DFT results

1. GeSi2N4 [Cc]: DFT-PBEsol shortest distance from Ge to its first shell of neighbours 1.821 Å, longest distance from Ge to its first shell of neighbours 1.846 Å
2. Zr4GeSb7 [Pm]: DFT (r2SCAN) shortest distance from Ge to its first shell of neighbours 2.794 Å, longest distance from Ge to its first shell of neighbours 3.080 Å
3. Ge1 Ni1 Pt1 [Pm]: DFT-PBE shortest distance from Ge to its first shell of neighbours 2.293 Å, longest distance from Ge to its first shell of neighbours 2.891 Å
4. Ge1 O6 Si2 [C2], biaxially strained by +2.25% in the (001) plane, cell otherwise fixed: DFT-PBEsol (remark: doubtful) shortest distance from Ge to its first shell of neighbours 1.759 Å, longest distance from Ge to its first shell of neighbours 1.760 Å